cotunnite (PbCl2) in Pnma, at 8 GPa by PBEsol -> Θ_D (elastic) 204.2 K; vs experiment: PbCl2 (orthorhombic, Pnma) at ambient pressure: Debye temperature = 148.7 K (single crystal, 298 K, from elastic constants, isotropic Hill average from single-crystal elastic constants, Brillouin scattering)
SrHOBr in P63mc by PBEsol -> Θ_D (elastic) 240.7 K
NaLa2InTe4 in #10 by PBEsol -> Θ_D (elastic) 174.4 K
TiIrRhCd in #216 by HSE06 -> Θ_D (elastic) 356.7 K
Ta2ZrMoC4 in #47 by PBEsol -> Θ_D (elastic) 640.1 K
Na2LaBiS4 in #10 by PBEsol -> Θ_D (elastic) 268.7 K
Hf2FeCu in #225 by PBEsol -> Θ_D (elastic) 270.4 K
CuAu2In in P4/mmm by r2SCAN -> Θ_D (elastic) 171.3 K
CuMgZnAlS4 in #82 by PET-MAD-S 1.6 (machine-learned potential) -> Θ_D (elastic) 373.7 K
ZrSSe in #62 by PBEsol -> Θ_D (elastic) 310.1 K
BaCaO2 in P63/mmc by HSE06 -> Θ_D (elastic) 396.0 K
ScZrP2 in #123 by BEEF-vdW -> Θ_D (elastic) 509.7 K